First-principles data

Formula & Symmetry & Case & Functional & Result & experimental value \\
\hline
orthorhombic CaGaO(BO3) & Ccc2 & gap: HSE06, wavelength: 589, thickness: 500 & r²SCAN with independent particles and HSE06's gap & spread of the onset of absorption between polarisations 0.21 eV; absorption coefficient at 589 nm 0.00 per μm; limiting solar efficiency of a film 500 nm thick 0.0 %; electronic permittivity by independent particles 2.64; Abbe number 58.0 & - \\
MgO & Fm-3m & gap: G0W0, wavelength: 589, thickness: 500 & r²SCAN with independent particles and G0W0's gap & spread of the onset of absorption between polarisations 0.00 eV; absorption coefficient at 589 nm 0.00 per μm; limiting solar efficiency of a film 500 nm thick 0.0 %; electronic permittivity by independent particles 2.65; Abbe number 91.3 & electronic permittivity 2.95 (NaCl type, infrared reflectivity oscillator fit) \\
monoclinic Cu2NiSiO5 & C2/m & gap: HSE06, wavelength: 589, thickness: 500 & r²SCAN+U with independent particles and HSE06's gap & spread of the onset of absorption between polarisations 0.10 eV; absorption coefficient at 589 nm 0.00 per μm; limiting solar efficiency of a film 500 nm thick 0.8 %; electronic permittivity by independent particles 3.62; Abbe number 18.8 & - \\
MgCd4Se5 & I-4 & gap: HSE06, wavelength: 589, thickness: 500 & r²SCAN with independent particles and HSE06's gap & spread of the onset of absorption between polarisations 0.01 eV; absorption coefficient at 589 nm 3.55 per μm; limiting solar efficiency of a film 500 nm thick 24.0 %; electronic permittivity by independent particles 5.68 & - \\
Ca3SbN & Pm-3m & gap: HSE06, wavelength: 589, thickness: 500 & r²SCAN with independent particles and HSE06's gap & spread of the onset of absorption between polarisations 0.00 eV; absorption coefficient at 589 nm 5.24 per μm; limiting solar efficiency of a film 500 nm thick 31.6 %; electronic permittivity by independent particles 8.11 & - \\
monoclinic BaSiP2 & C2/c & gap: HSE06, wavelength: 589, thickness: 500 & r²SCAN with independent particles and HSE06's gap & spread of the onset of absorption between polarisations 0.19 eV; absorption coefficient at 589 nm 0.67 per μm; limiting solar efficiency of a film 500 nm thick 15.2 %; electronic permittivity by independent particles 8.10 & - \\
hexagonal BaSn3O4 & P-62c & gap: G0W0, wavelength: 589, thickness: 500 & r²SCAN+rVV10 with independent particles and G0W0's gap & spread of the onset of absorption between polarisations 0.13 eV; absorption coefficient at 589 nm 0.00 per μm; limiting solar efficiency of a film 500 nm thick 3.8 %; electronic permittivity by independent particles 5.15; Abbe number 12.2 & - \\
delafossite CuInO2 & R-3m & gap: HSE06, wavelength: 589, thickness: 500 & r²SCAN with independent particles and HSE06's gap & spread of the onset of absorption between polarisations 0.31 eV; absorption coefficient at 589 nm 0.00 per μm; limiting solar efficiency of a film 500 nm thick 2.6 %; electronic permittivity by independent particles 4.29 & - \\
CdSb2Se4 & C2/m & gap: HSE06, wavelength: 589, thickness: 500 & r²SCAN with independent particles and HSE06's gap & spread of the onset of absorption between polarisations 0.26 eV; absorption coefficient at 589 nm 10.06 per μm; limiting solar efficiency of a film 500 nm thick 23.1 %; electronic permittivity by independent particles 11.26 & - \\